U-Co-Al compound UCoAl$_4$ in P$\bar{6}$2m by r2SCAN => bare intraband plasma frequency ħω_p 1.57 eV, minimum unscreened plasma energy over polarizations 1.47 eV, lowest plasmon energy 16.03 eV, Q$_{LSP}$ (−ε′/ε″) at 633 nm 0.04, solar absorptivity of the opaque material 40 %, T$_{lum}$ (film thickness 10 nm) 19 %
Ni-Pd-Sn compound NiPd$_3$Sn$_2$ in Ibam by r2SCAN => bare intraband plasma frequency ħω_p 2.94 eV, minimum unscreened plasma energy over polarizations 2.41 eV, lowest plasmon energy 14.67 eV, Q$_{LSP}$ (−ε′/ε″) at 633 nm 0.34, solar absorptivity of the opaque material 37 %, T$_{lum}$ (film thickness 10 nm) 25 %
MgNiIr2 in C2/m by r2SCAN => bare intraband plasma frequency ħω_p 4.95 eV, minimum unscreened plasma energy over polarizations 3.01 eV, lowest plasmon energy 15.08 eV, Q$_{LSP}$ (−ε′/ε″) at 633 nm 0.39, solar absorptivity of the opaque material 34 %, T$_{lum}$ (film thickness 10 nm) 21 %
Hf$_2$ZrSnN (hafnium zirconium tin nitride) in Cmcm by r2SCAN => bare intraband plasma frequency ħω_p 3.55 eV, minimum unscreened plasma energy over polarizations 2.32 eV, lowest plasmon energy 18.05 eV, solar absorptivity of the opaque material 46 %, T$_{lum}$ (film thickness 10 nm) 30 %, spectral extent of optical hyperbolicity 0.00 eV
Sr2ZnAl3 in Pmm2 by r2SCAN => bare intraband plasma frequency ħω_p 4.47 eV, minimum unscreened plasma energy over polarizations 3.09 eV, lowest plasmon energy 11.59 eV, Q$_{LSP}$ (−ε′/ε″) at 633 nm 0.54, solar absorptivity of the opaque material 41 %, T$_{lum}$ (film thickness 10 nm) 43 %
CeRuPO in P4/nmm by r2SCAN => bare intraband plasma frequency ħω_p 1.85 eV, minimum unscreened plasma energy over polarizations 0.89 eV, lowest plasmon energy 16.48 eV, solar absorptivity of the opaque material 58 %, T$_{lum}$ (film thickness 10 nm) 40 %, spectral extent of optical hyperbolicity 0.00 eV
Zr-Ni-Zn compound ZrNiZn$_{11}$ in C2/m by r2SCAN => bare intraband plasma frequency ħω_p 4.76 eV, minimum unscreened plasma energy over polarizations 4.18 eV, lowest plasmon energy 13.35 eV, solar absorptivity of the opaque material 38 %, T$_{lum}$ (film thickness 10 nm) 22 %, spectral extent of optical hyperbolicity 0.00 eV
Ag$_2$Te$_3$ (silver telluride) in Immm by r²SCAN+rVV10 => bare intraband plasma frequency ħω_p 6.24 eV, minimum unscreened plasma energy over polarizations 0.91 eV, lowest plasmon energy 3.05 eV, optical transparency window width ΔE above the plasmon 0.00 eV, Q$_{LSP}$ (−ε′/ε″) at 633 nm 2.5, solar absorptivity of the opaque material 33 %